With DFT-PBE, we obtain for HfZrO4 (space group P-4m2) (+1.6% biaxial strain in the (001) plane, other dimensions held) an average nearest-neighbor distance of 2.085 Å, a minimum distance from Hf to its nearest neighbors of 2.080 Å and a longest Hf–neighbour distance in the first coordination sphere of 2.080 Å.
Calculations on Mn3Sn (space group P63/mmc) (+1.6% biaxial strain in the (0001) plane, other dimensions held) with DFT-PBEsol yield an average nearest-neighbor distance of 2.515 Å, a minimum distance from Sn to its nearest neighbors of 2.731 Å and a longest Sn–neighbour distance in the first coordination sphere of 2.744 Å.
With DFT-PBE, we obtain for Ru2Pt (space group P-3m1) (on the lattice of Ru2Co) an average nearest-neighbor distance of 2.564 Å and a mean distance between the platinum site and the 12 closest atoms of 2.661 Å.
Calculations on trigonal AlYN2 (space group P3m1) (in the YScN2 lattice) with DFT-PBEsol yield an average nearest-neighbor distance of 2.306 Å and a mean distance between the aluminum site and the 6 closest atoms of 2.252 Å.